Interstitial F in Al in Fm-3m (most stable site, F next to 4 Al, F taken from F2 gas) was studied in r2SCAN (remark: not checked against measurements), where its dissolution energy neglecting zero-point vibrations equals -2.15 eV and its ZPE-corrected solution energy equals -2.14 eV.
A Sn substitutional on Hf in m-HfO2 (in its lowest form at each charge) was studied in HSE06 (remark: the supercell may bias an open shell's anisotropy; not checked against measurements), where its change in formation energy per unit tensile biaxial strain in the (001) plane for charge state +1 with the Fermi level at the valence band maximum equals 14 meV/% and its formation energy strain slope, uniaxial tension ∥ [100], q = +1, E_F − E_VBM = 0 equals 4 meV/%.
An O atom (bonded to 2 In and 1 Ga; 2.85 Å from the defect) at an O vacancy holding one H (charge -1; as H on metal; the missing O was bonded to 1 In and 2 Ga; nearest metals Ga at 1.9 Å, Ga at 2.0 Å, In at 2.2 Å, In at 3.1 Å and Ga at 3.2 Å) in amorphous ternary oxide containing indium and gallium in a mole ratio of 1 to 1 was studied in LAK on r2SCAN geometries (remark: such values missed their lab check; a learned potential made the glass; it may ionize in a larger cell; metals trap two of the electrons, and in HSE06 such forms are almost never as stable as charge +1), where its C_Q(¹⁷O) equals 4.51 MHz.
gaseous Si(OEt)4 (name: tetraethoxysilane (TEOS)) was studied in B2GP-PLYP-D3(BJ)//ωB97X-D3(BJ) (remark: not checked against measurements), where its ionization energy without geometry relaxation equals 9.95 eV and its adiabatic IE equals 9.36 eV.
Within r2SCAN on r2SCAN+rVV10 geometries, a C atom (in C4H10AlO; bonded to H, O and 2 C) of reacted AlMe2(OiPr) (split into C4H10AlO (on Si) and CH3 (on Si)) on clean Si(100)-p(2×2) with buckled dimers (coverage 0.85 per nm²) (remark: other products may be lower) is found to have an initial-state Bader charge of C (no core hole) of 0.38 e.
the aqueous reaction in which water splits the Si-O bond of the Al-silicate cluster Si(OH)3-OAl(OH)2(H2O) (3 further explicit waters, in pure water, associative path) was studied in ωB97M-V/SMD//B3LYP-D4 (remark: this method missed its lab check; includes the metal's uptake of water; the metal may hold too few waters; forms with a further bridge, which can be much lower, were left out), where its ΔE_el(separated reactants → product complex) equals -49.9 kJ/mol.
The reaction Ta(NMe2)5 → C10H29N5Ta* + H* (by C-H scission; Ta(NMe2)5 = pentakis(dimethylamido)tantalum) at a full inhibitor layer of aniline (bound by aniline → C6H6N* + ½ H2; 1.9 per nm²) on bare Ru(0001) (1.57 nm² cell) was studied in r2SCAN+rVV10 (remark: not checked against measurements), where its ΔE_TS (vs. separated reactants) equals -0.38 eV, its activation barrier from the adsorbed state equals 0.77 eV and its ΔE‡ shift of the TS level by the inhibitor (inhibited − uninhibited, best site on each) equals 1.77 eV.
Within ωB97M-V/SMD//B3LYP-D4, the first transition state in the aqueous oxidation of the Ge-Si bond of GeH(SiH3)(OH)-SiH3 (a cluster model of SiGe) by H2O2 (3 further explicit waters, etchant at 1 mol/L, multistep oxidation; at this point: Si-O forms and 2 H transfers) is found to have a Ge-Si Wiberg bond order (bond to the leaving group) of 0.93, an intrinsic atomic orbital partial charge on the central germanium atom of 0.42 e and a partial charge on the leaving silicon from intrinsic atomic orbital analysis of 0.51 e.
Within LAK on r2SCAN geometries, an O atom (bonded to 3 Ga; 2.68 Å from the defect) at an O vacancy (charge +2; the missing O was bonded to 3 Ga; nearest metals Ga at 2.2 Å, Ga at 2.3 Å, Ga at 2.7 Å, Ga at 3.3 Å and Ga at 3.8 Å) in a-Ga2O3 (remark: such values missed their lab check; a learned potential made the glass) is found to have a C_Q(¹⁷O) of 5.10 MHz.
the gas-phase ion-pair formation e⁻ + (SiMeCl2)2 → CH3SiCl2SiCl2⁻ + CH3⁺ + e⁻ (parent molecule: 1,1,2,2-tetrachloro-1,2-dimethyldisilane) was studied in CCSD(T)//ωB97X-D3(BJ) (remark: not checked against measurements), where its 0 K thermochemical threshold energy equals 10.76 eV.
the oxidative addition reaction Ru(CH2CHCHCH2)(CO)2 + SiH4 → RuH(CH2CHCHCH2)(SiH3)(CO)2 in the gas phase was studied in CCSD(T)//ωB97X-D3(BJ) (remark: the same calculation in ωB97M-V missed its lab check on transition metals' reaction enthalpies; the bond is only partly broken in the product), where its ΔH_rxn at 298 K equals -113.7 kJ/mol.
Within HSE06 on r2SCAN geometries, an In atom (neighbours O at 2.03, 2.09, 2.13 and 2.24 Å; nearest metal In at 2.90 Å; 2.02 Å from the defect) at an O vacancy holding one H (charge 0; as H on metal; the missing O was bonded to 2 In and 1 Ga; nearest metals In at 2.0 Å, In at 2.1 Å, In at 3.4 Å, In at 3.5 Å and In at 3.7 Å) in amorphous ternary oxide containing indium and gallium in a mole ratio of 3 to 1 (remark: a learned potential made the glass; this form is never the stable one in HSE06) is found to have a s-orbital spin population in the atom's PAW sphere of 0.054 electrons, a p-orbital spin population in the atom's PAW sphere of 0.052 electrons and a local d spin magnetization in the PAW sphere of 0.015 electrons.
the elementary step H* + Ti(CH3CH(CH2)CH3)I3* → CH3CH(CH3)CH3* + TiI3* on Al3Ti(110) (Al termination) was studied in optB88-vdW//rev-vdW-DF2 (remark: this method puts whole depositions too far uphill), where its reaction energy with each species adsorbed separately equals -0.63 eV.
GaAs in F-43m (under a constant hydrostatic pressure of 4 GPa) was studied in RPBE, where its cell length a equals 5.686 Å. Experimentally, GaAs (zinc blende, F-43m) at ambient pressure has a = 5.63 Å.
A full inhibitor layer of aniline (bound by aniline + OH* → C6H6N* + H2O) on amorphous SiO2 with 4.1 OH/nm² (1.45 nm² cell, 3.4 molecules per nm²) was studied in rev-vdW-DF2//r2SCAN+rVV10 (remark: r2SCAN+rVV10 missed its lab check on layers' densities and losses; one patch of a glass that a learned potential made; the full layer is unfavourable at 200 °C and 100 Pa; the slab has a lower form; this layer may not form), where its average energy change of the reaction per molecule equals 0.18 eV and its reaction energy of putting back the most weakly held molecule equals 0.28 eV.
Within LDA, monoclinic (P21/c) HfO2 with Ba on 3.12% of the cation sites and compensating vacancies on 1.56% of the O sites (clamped to the polar phase's (111) plane at -1% biaxial strain, in its own lowest orientation, one quasi-random Hf31BaO63 cell) (remark: not checked against measurements) is found to have a shortest pseudocubic lattice parameter of 5.028 Å, an intermediate pseudo-cubic cell parameter of 5.104 Å and a longest pseudocubic lattice parameter of 5.318 Å.
The reaction N-H* + Ru(EtCp)(dmpd) → N-Ru(EtCp)* + Hdmpd (Ru(EtCp)(dmpd) = (2,4-dimethylpentadienyl)(ethylcyclopentadienyl)ruthenium) at a full inhibitor layer of acetic acid (bound by AcOH + NH2* → C2H3O2* + NH3; 4.3 per nm²), less one molecule per cell, on amorphous Si3N4 with 4.3 NH2 and 4.3 NH per nm² (1.16 nm² cell, gas at 10 Pa) was studied in transition-state theory on optB88-vdW//r2SCAN+rVV10 (remark: not checked against measurements; from a constrained structure, not a true saddle; its edge-sharing tetrahedra may be unusually reactive; one patch of a glass that a learned potential made; the slab has a lower form; with estimated vibrations), where its log10 of the net rate per site in s⁻¹ at 150 °C, for this reaction in the absence of competing ones equals -23.6, its log10 of the net rate per site in s⁻¹ at 250 °C, for this reaction in the absence of competing ones equals -19.2 and its log10 of the net rate per site in s⁻¹ at 350 °C, for this reaction in the absence of competing ones equals -16.2.
CH3C(O)CHCCH2 adsorbed on Sc/Si-terminated ScSi(010) (axes c < a < b) was studied in rev-vdW-DF2 (remark: the program warned about an electronic state), where its change in zero-point energy upon adsorption equals 0.03 eV, its net atoms-in-molecules (AIM) charge of the adsorbate equals -1.38 e, its ΔΦ (after minus before adsorption) at one adsorbate per 1.16 nm² equals 0.19 eV and its top harmonic vibrational frequency of the adsorbed species equals 3027 cm⁻¹.
Within PBE0-D3(BJ)//ωB97X-D3(BJ), gaseous SnCl4(NH3) (name: amminetetrachlorotin) (remark: not checked against measurements) is found to have an ionization energy without geometry relaxation of 10.66 eV, an adiabatic IE of 9.83 eV, an EA (vertical) of 0.98 eV, an adiabatic electron affinity (AEA) of 2.12 eV and an E(neutral) − E(anion) at the anion's equilibrium geometry of 3.60 eV.
Mo at an interstitial site in Si2ON2 in Cmc21, #36 (with the pure elements as reservoirs) was studied in rev-vdW-DF2 with HSE06 band edges (remark: a lower state may be missing; not checked against measurements), where its formation energy ΔE_f with the Fermi level at the center of the bandgap equals 6.37 eV and its thermodynamically stable charge state at E_F = E_VBM + E_g/2 equals 1 e.
Within HSE06 on r2SCAN+rVV10 geometries, Pca2₁ Hf0.5Zr0.5O2 with 3.12% Zn on cation sites, compensated by vacancies on 1.56% of O sites (stress-free, one quasi-random Zr16Hf15ZnO63 cell, uniform polarization reversal through the tetragonal structure) (remark: not checked against measurements) is found to have an energy barrier to polarisation reversal, ΔE_b of 44.0 meV per formula unit.
MoCl5 adsorbed on a full inhibitor layer of 1,3-dimethylimidazol-2-ylidene (bound by IMe → C5H7N2* + ½ H2; 2.6 per nm²), less one molecule per cell, on bare Mo(110) (1.54 nm² cell) was studied in rev-vdW-DF2//r2SCAN+rVV10 (remark: not checked against measurements), where its adsorption energy of the intact molecule, negative when bound equals -5.27 eV.
Within RPBE, the Ru-Nb-Al compound Ru2NbAl in Fm-3m, #225 (remark: not checked against measurements; it has a gap in HSE06, so may be no metal) is found to have a ρ₀λ product (constant mean free path approximation) of 122 ×10⁻¹⁶ Ω m².
A Zn atom (bonded to 5 O at 1.90 to 2.19 Å) in a-InGaZnO (In:Ga:Zn = 1:1:2) (defect-free, quenched sample 4) was studied in r2SCAN (remark: such values missed their lab check; a learned potential made the glass), where its ⁶⁷Zn C_Q equals -23.6 MHz and its electric-field-gradient (EFG) asymmetry η equals 0.37.